Relaxed structures from a DFT study of interstitial H at the Ga core of the Lomer edge dislocation in GaP (F-43m)

They can include metastable forms and reference structures, such as a clean host or a free molecule. Learned potentials proposed many of the starting structures, and made any amorphous part.

The defect in the dipole's cell (Ga280HP280, net moment 1 μB), relaxed in r2SCAN:
561
Lattice="19.1433 -19.3605 -1.9294 19.1434 19.3605 1.9258 0 0 15.4207" pbc="T T T"
Ga 19.15 -17.301 -0.002
P 17.36 -15.855 -0.002
P 21.166 -15.918 -0.002
Ga 19.651 -11.763 0
Ga 23.478 -11.799 0.005
Ga 15.902 -11.667 -0.001
Ga 12.141 -11.506 -0.001
P 21.587 -10.38 0.001
P 25.473 -10.449 0.005
P 14.072 -10.257 -0.001
P 17.814 -10.331 0
P 10.205 -10.25 -0.001
Ga 8.293 -6.41 0
Ga 12.119 -6.414 -0.001
Ga 15.879 -6.314 0.001
Ga 19.611 -6.229 0
Ga 23.466 -6.21 -0.001
Ga 27.39 -6.14 -0.001
Ga 31.316 -6.14 -0.002
P 10.208 -5.156 0.001
P 6.459 -5.015 -0.002
P 13.961 -5.028 0.002
P 17.675 -4.854 0.003
P 21.484 -4.833 -0.001
P 25.37 -4.777 -0.001
P 33.335 -4.776 -0.003
P 29.353 -4.682 -0.002
Ga 8.992 -1.165 -0.013
Ga 11.424 -1.202 -0.018
Ga 15.199 -0.869 0.03
Ga 5.288 -0.798 0.004
Ga 1.441 -0.717 0.001
Ga 18.999 -0.731 0.002
Ga 22.865 -0.675 -0.001
Ga 35.848 -0.67 -0.003
Ga 26.79 -0.583 -0.002
Ga 31.915 -0.581 -0.003
P 13.096 0.425 0.075
P 18.774 -18.646 1.926
Ga 21.385 -14.551 1.926
Ga 17.582 -14.499 1.926
P 23.397 -13.202 1.926
P 19.54 -13.13 1.926
P 15.831 -12.991 1.926
Ga 10.204 -8.961 1.927
Ga 14.065 -8.966 1.927
Ga 17.824 -8.995 1.928
Ga 21.603 -8.995 1.929
Ga 25.481 -9.024 1.932
P 8.272 -7.697 1.928
P 12.139 -7.7 1.928
P 15.946 -7.625 1.929
P 19.694 -7.593 1.929
P 23.533 -7.611 1.929
P 27.416 -7.577 1.926
Ga 10.206 -3.871 1.924
Ga 6.577 -3.703 1.923
Ga 13.839 -3.72 1.927
Ga 17.503 -3.508 1.936
Ga 21.313 -3.458 1.927
Ga 25.247 -3.375 1.926
Ga 33.461 -3.374 1.924
Ga 29.354 -3.242 1.925
P 8.454 -2.41 1.916
P 11.969 -2.421 1.925
P 4.904 -2.131 1.931
P 19.309 -2.075 1.931
P 23.166 -2.038 1.928
P 35.542 -2.035 1.925
P 27.168 -1.929 1.926
P 31.539 -1.929 1.925
Ga 7.821 1.829 1.927
Ga 12.587 1.855 1.941
Ga 3.859 2.01 1.928
Ga 16.562 2.005 1.93
Ga 20.411 2.058 1.927
Ga 24.172 2.123 1.925
Ga 34.527 2.123 1.924
Ga 27.699 2.567 1.926
Ga 30.998 2.567 1.924
P 10.202 2.976 1.922
P 5.965 3.333 1.93
P 14.452 3.33 1.936
P 18.391 3.442 1.928
P 22.195 3.509 1.926
P 25.759 3.773 1.925
P 32.938 3.772 1.925
P 29.348 4.116 1.925
Ga 8.244 7.44 1.947
Ga 12.141 7.411 1.928
Ga 16.068 7.559 1.93
Ga 19.901 7.601 1.928
Ga 23.65 7.696 1.926
Ga 27.411 7.855 1.925
P 10.202 8.874 1.927
P 14.064 8.892 1.925
P 17.962 8.979 1.927
P 21.739 9.033 1.926
P 25.481 9.106 1.926
Ga 19.955 13.141 1.926
Ga 23.684 13.058 1.925
Ga 16.095 13.152 1.926
P 18.078 14.532 1.926
P 21.892 14.521 1.926
P 15.533 -2.167 1.959
Ga 19.156 -17.3 3.853
P 17.363 -15.855 3.853
P 21.173 -15.918 3.852
Ga 19.656 -11.766 3.853
Ga 23.489 -11.806 3.852
Ga 15.904 -11.668 3.854
Ga 12.141 -11.507 3.854
P 25.489 -10.465 3.852
P 21.594 -10.387 3.853
P 10.204 -10.251 3.854
P 14.072 -10.258 3.854
P 17.817 -10.334 3.854
Ga 8.293 -6.405 3.854
Ga 12.115 -6.41 3.854
Ga 15.873 -6.309 3.855
Ga 19.607 -6.227 3.857
Ga 23.462 -6.205 3.854
Ga 27.39 -6.138 3.853
Ga 31.316 -6.14 3.852
P 10.206 -5.149 3.853
P 6.46 -5.012 3.851
P 13.954 -5.023 3.856
P 17.67 -4.853 3.863
P 21.48 -4.83 3.855
P 25.369 -4.776 3.854
P 33.336 -4.776 3.852
P 29.354 -4.681 3.852
Ga 8.992 -1.181 3.853
Ga 11.414 -1.183 3.853
Ga 5.307 -0.791 3.855
Ga 15.105 -0.791 3.859
Ga 1.451 -0.715 3.856
Ga 18.968 -0.718 3.854
Ga 22.852 -0.671 3.854
Ga 35.853 -0.669 3.852
Ga 26.785 -0.582 3.853
Ga 31.917 -0.58 3.853
P 7.414 0.515 3.856
P 12.992 0.515 3.855
P 3.505 0.666 3.856
P 16.909 0.662 3.857
P 20.785 0.713 3.854
P 24.66 0.798 3.853
P 34.041 0.796 3.852
P 28.23 1.291 3.853
P 30.467 1.29 3.852
Ga 10.206 4.451 3.857
Ga 6.14 4.718 3.857
Ga 14.269 4.722 3.863
Ga 18.17 4.811 3.856
Ga 21.972 4.864 3.854
Ga 25.659 5.093 3.853
Ga 33.038 5.092 3.852
Ga 29.348 5.361 3.852
P 8.242 5.965 3.853
P 12.167 5.963 3.854
P 16.158 6.158 3.855
P 20.014 6.234 3.853
P 23.722 6.373 3.853
P 27.417 6.573 3.853
P 31.279 6.573 3.852
Ga 10.208 10.322 3.856
Ga 14.07 10.327 3.854
Ga 17.954 10.369 3.854
Ga 21.733 10.372 3.854
Ga 25.489 10.398 3.853
P 16.019 11.745 3.853
P 23.611 11.743 3.853
P 12.142 11.782 3.855
P 19.863 11.773 3.854
Ga 18.255 15.907 3.854
Ga 22.077 15.876 3.855
P 20.258 17.294 3.855
P 18.774 -18.646 5.78
Ga 21.385 -14.551 5.779
Ga 17.582 -14.5 5.781
P 23.397 -13.202 5.779
P 19.54 -13.13 5.78
P 15.831 -12.991 5.781
Ga 10.203 -8.961 5.781
Ga 14.063 -8.965 5.781
Ga 17.822 -8.995 5.78
Ga 21.604 -8.997 5.778
Ga 25.482 -9.024 5.773
P 8.272 -7.694 5.782
P 12.137 -7.699 5.781
P 15.944 -7.624 5.781
P 19.695 -7.597 5.779
P 23.534 -7.612 5.777
P 27.416 -7.577 5.779
Ga 10.206 -3.872 5.782
Ga 6.573 -3.708 5.782
Ga 13.837 -3.713 5.782
Ga 17.479 -3.485 5.781
Ga 21.304 -3.454 5.781
Ga 25.243 -3.374 5.78
Ga 33.462 -3.373 5.779
Ga 29.353 -3.241 5.78
P 8.449 -2.419 5.782
P 11.965 -2.419 5.782
P 4.909 -2.128 5.782
P 15.503 -2.132 5.781
P 19.297 -2.068 5.781
P 23.159 -2.036 5.781
P 35.544 -2.034 5.779
P 27.164 -1.928 5.78
P 31.54 -1.928 5.78
Ga 7.843 1.834 5.782
Ga 12.555 1.839 5.781
Ga 3.871 2.014 5.783
Ga 16.541 2.016 5.781
Ga 20.402 2.06 5.781
Ga 24.168 2.124 5.78
Ga 34.529 2.124 5.779
Ga 27.698 2.567 5.781
Ga 30.998 2.567 5.779
P 10.204 2.98 5.781
P 5.979 3.332 5.782
P 14.43 3.328 5.781
P 18.382 3.442 5.782
P 22.19 3.508 5.781
P 25.757 3.773 5.78
P 32.939 3.771 5.779
P 29.348 4.116 5.78
Ga 8.266 7.412 5.782
Ga 12.145 7.414 5.781
Ga 16.069 7.557 5.782
Ga 19.9 7.6 5.781
Ga 23.65 7.696 5.781
Ga 27.411 7.854 5.78
P 10.206 8.872 5.782
P 14.067 8.894 5.782
P 17.962 8.978 5.781
P 21.739 9.032 5.781
P 25.481 9.106 5.781
Ga 19.956 13.142 5.781
Ga 23.685 13.06 5.779
Ga 16.095 13.151 5.782
P 18.078 14.531 5.782
P 21.893 14.521 5.782
Ga 19.15 -17.301 7.708
P 17.36 -15.855 7.708
P 21.166 -15.918 7.707
Ga 19.651 -11.764 7.706
Ga 23.479 -11.8 7.701
Ga 15.901 -11.668 7.708
Ga 12.14 -11.507 7.708
P 25.474 -10.45 7.699
P 21.587 -10.382 7.705
P 14.071 -10.257 7.708
P 17.814 -10.332 7.707
P 10.204 -10.25 7.709
Ga 8.293 -6.406 7.71
Ga 12.115 -6.411 7.708
Ga 15.873 -6.31 7.707
Ga 19.608 -6.229 7.704
Ga 23.464 -6.209 7.705
Ga 27.389 -6.14 7.706
Ga 31.315 -6.14 7.707
P 10.206 -5.149 7.71
P 6.46 -5.012 7.713
P 13.954 -5.023 7.707
P 17.671 -4.854 7.699
P 21.481 -4.832 7.706
P 25.368 -4.777 7.707
P 33.335 -4.776 7.707
P 29.353 -4.682 7.707
Ga 8.992 -1.181 7.711
Ga 11.414 -1.183 7.71
Ga 5.307 -0.791 7.709
Ga 15.105 -0.791 7.703
Ga 1.451 -0.715 7.71
Ga 18.968 -0.718 7.707
Ga 22.852 -0.671 7.708
Ga 35.853 -0.669 7.706
Ga 26.785 -0.582 7.707
Ga 31.916 -0.58 7.707
P 7.413 0.515 7.707
P 12.992 0.515 7.708
P 3.505 0.666 7.709
P 16.909 0.662 7.705
P 20.785 0.713 7.708
P 24.66 0.798 7.708
P 34.041 0.796 7.707
P 28.23 1.291 7.708
P 30.467 1.29 7.707
Ga 10.206 4.451 7.705
Ga 6.14 4.717 7.707
Ga 14.269 4.722 7.699
Ga 18.17 4.811 7.707
Ga 21.972 4.864 7.708
Ga 25.659 5.093 7.708
Ga 33.037 5.091 7.707
Ga 29.348 5.361 7.707
P 8.242 5.965 7.71
P 12.167 5.963 7.709
P 16.158 6.158 7.708
P 20.014 6.234 7.708
P 23.722 6.372 7.708
P 27.417 6.573 7.707
P 31.279 6.572 7.707
Ga 10.208 10.322 7.708
Ga 14.07 10.327 7.709
Ga 17.954 10.368 7.708
Ga 21.735 10.373 7.707
Ga 25.49 10.4 7.707
P 16.019 11.745 7.709
P 23.612 11.745 7.708
P 12.142 11.782 7.709
P 19.863 11.773 7.708
Ga 18.257 15.908 7.709
Ga 22.08 15.879 7.708
P 20.261 17.295 7.708
P 18.765 -18.648 9.634
Ga 21.368 -14.55 9.633
Ga 17.574 -14.499 9.636
P 23.374 -13.19 9.63
P 19.529 -13.126 9.634
P 15.826 -12.989 9.635
Ga 10.204 -8.961 9.636
Ga 14.065 -8.966 9.635
Ga 17.824 -8.996 9.634
Ga 21.602 -8.996 9.634
Ga 25.481 -9.026 9.632
P 8.272 -7.697 9.636
P 12.139 -7.7 9.635
P 15.946 -7.625 9.634
P 19.694 -7.593 9.633
P 23.533 -7.613 9.634
P 27.415 -7.577 9.634
Ga 10.206 -3.872 9.639
Ga 6.577 -3.703 9.641
Ga 13.84 -3.721 9.635
Ga 17.504 -3.509 9.625
Ga 21.313 -3.459 9.633
Ga 25.247 -3.376 9.634
Ga 33.461 -3.374 9.634
Ga 29.353 -3.242 9.634
P 8.454 -2.41 9.646
P 11.969 -2.421 9.638
P 15.533 -2.168 9.602
P 4.904 -2.131 9.634
P 19.31 -2.076 9.63
P 23.166 -2.038 9.634
P 35.542 -2.035 9.633
P 27.167 -1.93 9.634
P 31.539 -1.929 9.634
Ga 7.82 1.829 9.636
Ga 12.587 1.855 9.622
Ga 3.859 2.01 9.637
Ga 16.562 2.005 9.631
Ga 20.411 2.058 9.635
Ga 24.172 2.123 9.635
Ga 34.527 2.123 9.634
Ga 27.699 2.567 9.636
Ga 30.998 2.567 9.634
P 10.203 2.976 9.641
P 5.965 3.333 9.634
P 14.452 3.33 9.627
P 18.391 3.442 9.635
P 22.195 3.509 9.635
P 25.759 3.773 9.635
P 32.938 3.772 9.634
P 29.348 4.116 9.635
Ga 8.245 7.439 9.617
Ga 12.142 7.411 9.635
Ga 16.069 7.559 9.633
Ga 19.901 7.602 9.634
Ga 23.651 7.697 9.635
Ga 27.411 7.855 9.635
P 10.203 8.873 9.636
P 14.064 8.892 9.638
P 17.962 8.979 9.635
P 21.739 9.033 9.635
P 25.481 9.107 9.634
Ga 19.956 13.141 9.636
Ga 23.685 13.059 9.637
Ga 16.095 13.152 9.636
P 18.078 14.531 9.636
P 21.892 14.521 9.635
Ga 15.199 -0.87 11.531
P 13.097 0.424 11.488
Ga 10.125 4.525 11.485
Ga 14.274 4.723 11.529
P 8.191 6.008 11.545
Ga 19.127 -17.302 11.563
P 17.344 -15.853 11.564
P 21.124 -15.91 11.563
Ga 19.65 -11.764 11.563
Ga 23.478 -11.802 11.563
Ga 15.902 -11.668 11.564
Ga 12.141 -11.507 11.564
P 25.476 -10.455 11.563
P 21.587 -10.382 11.563
P 14.071 -10.257 11.564
P 17.814 -10.332 11.563
P 10.204 -10.25 11.564
Ga 8.293 -6.41 11.564
Ga 12.119 -6.414 11.563
Ga 15.879 -6.314 11.562
Ga 19.61 -6.23 11.562
Ga 23.466 -6.21 11.562
Ga 27.389 -6.139 11.562
Ga 31.315 -6.14 11.562
P 10.208 -5.156 11.563
P 6.459 -5.015 11.566
P 13.96 -5.028 11.561
P 17.674 -4.854 11.559
P 21.484 -4.833 11.562
P 25.369 -4.777 11.563
P 33.335 -4.776 11.562
P 29.353 -4.682 11.562
Ga 8.992 -1.165 11.576
Ga 11.424 -1.202 11.581
Ga 5.288 -0.798 11.56
Ga 1.441 -0.717 11.564
Ga 18.999 -0.732 11.559
Ga 22.865 -0.675 11.562
Ga 35.848 -0.67 11.561
Ga 26.79 -0.584 11.562
Ga 31.915 -0.581 11.562
P 7.382 0.509 11.561
P 16.949 0.647 11.552
P 3.488 0.663 11.563
P 20.806 0.709 11.561
P 24.669 0.796 11.562
P 34.037 0.795 11.561
P 28.232 1.291 11.563
P 30.468 1.29 11.562
Ga 6.101 4.725 11.552
Ga 18.177 4.812 11.558
Ga 21.976 4.864 11.562
Ga 25.66 5.093 11.563
Ga 33.034 5.092 11.562
Ga 29.347 5.362 11.562
P 12.153 5.952 11.571
P 16.159 6.162 11.562
P 20.017 6.237 11.562
P 23.724 6.374 11.562
P 27.417 6.574 11.562
P 31.277 6.574 11.562
Ga 10.205 10.323 11.562
Ga 14.069 10.328 11.564
Ga 17.953 10.368 11.563
Ga 21.733 10.371 11.563
Ga 25.489 10.398 11.563
P 16.018 11.745 11.564
P 23.611 11.743 11.563
P 12.141 11.782 11.564
P 19.863 11.772 11.564
Ga 18.255 15.907 11.563
Ga 22.077 15.876 11.562
P 20.258 17.294 11.562
P 18.765 -18.648 13.492
Ga 21.368 -14.55 13.493
Ga 17.574 -14.499 13.492
P 23.373 -13.189 13.496
P 19.529 -13.126 13.493
P 15.826 -12.989 13.492
Ga 10.205 -8.962 13.492
Ga 14.066 -8.966 13.492
Ga 17.824 -8.995 13.492
Ga 21.603 -8.996 13.492
Ga 25.482 -9.025 13.493
P 8.272 -7.698 13.492
P 12.14 -7.701 13.492
P 15.947 -7.624 13.492
P 19.694 -7.593 13.491
P 23.534 -7.612 13.491
P 27.415 -7.577 13.491
Ga 10.207 -3.884 13.492
Ga 6.573 -3.706 13.492
Ga 13.855 -3.731 13.492
Ga 17.507 -3.51 13.491
Ga 21.316 -3.461 13.491
Ga 25.249 -3.376 13.491
Ga 33.461 -3.374 13.49
Ga 29.354 -3.242 13.491
P 8.457 -2.421 13.492
P 11.978 -2.443 13.492
P 15.537 -2.165 13.491
P 4.904 -2.131 13.493
P 19.314 -2.077 13.491
P 23.169 -2.039 13.491
P 35.541 -2.035 13.489
P 27.169 -1.93 13.49
P 31.539 -1.929 13.49
Ga 13.31 1.508 13.492
Ga 7.62 1.846 13.492
Ga 3.796 2.012 13.493
Ga 16.681 1.985 13.491
Ga 20.448 2.052 13.491
Ga 24.186 2.121 13.491
Ga 34.518 2.122 13.49
H 10.742 2.226 13.497
Ga 27.703 2.567 13.491
Ga 30.996 2.567 13.489
P 9.716 3.215 13.492
P 5.845 3.366 13.493
P 14.604 3.383 13.491
P 18.454 3.456 13.492
P 22.217 3.512 13.491
P 25.766 3.775 13.491
P 32.934 3.773 13.49
P 29.35 4.118 13.49
Ga 8.25 7.435 13.493
Ga 12.137 7.415 13.492
Ga 16.064 7.558 13.492
Ga 19.899 7.6 13.491
Ga 23.65 7.696 13.491
Ga 27.411 7.855 13.49
P 10.201 8.875 13.492
P 14.061 8.892 13.492
P 17.96 8.977 13.491
P 21.738 9.032 13.491
P 25.481 9.106 13.49
Ga 19.955 13.141 13.491
Ga 23.683 13.058 13.491
Ga 16.095 13.152 13.492
P 18.078 14.532 13.491
P 21.892 14.521 13.491
P 7.382 0.51 15.423
P 16.949 0.647 15.43
P 3.488 0.663 15.423
P 20.805 0.709 15.422
P 24.669 0.796 15.419
P 34.037 0.795 15.418
P 28.232 1.291 15.419
P 30.468 1.29 15.417
Ga 6.1 4.725 15.434
Ga 18.177 4.811 15.426
Ga 21.976 4.864 15.419
Ga 25.66 5.093 15.419
Ga 33.034 5.092 15.418
Ga 29.347 5.362 15.418
P 8.191 6.009 15.441
P 12.153 5.952 15.413
P 16.159 6.162 15.422
P 20.017 6.237 15.42
P 23.724 6.374 15.419
P 27.417 6.574 15.418
P 31.277 6.574 15.418
Ga 10.205 10.323 15.422
Ga 14.069 10.328 15.42
Ga 17.953 10.368 15.419
Ga 21.732 10.371 15.419
Ga 25.489 10.398 15.418
P 16.019 11.745 15.419
P 23.61 11.743 15.418
P 12.141 11.782 15.42
P 19.862 11.772 15.419
Ga 18.255 15.908 15.419
Ga 22.077 15.876 15.419
P 20.257 17.294 15.419
Ga 10.124 4.525 15.498
Ga 14.274 4.723 15.454
